Formula; Symmetry; Case; Theory; Result
FeO4Sr2; -; film, in (001) orientation,, thickness ≈ 12 Å, indices referred to the ordered cell, Cd substituted for the outermost Sr; DFT-PBE; net magnetic moment μ 0.47 Bohr magnetons per atom
monoclinic CGe5Si6; C2; -; DFT-PBEsol; mean atomic volume 18.9 Å³/atom
(110) tetragonal HfO4Zr surface; I41/a; film thickness 7.1 Å; DFT-PBE; electron affinity 2.27 eV
AlNO4; P21; (100) surface, 3.9 Å film; PBE0@PBE; calculated minimum direct band gap 8.055 eV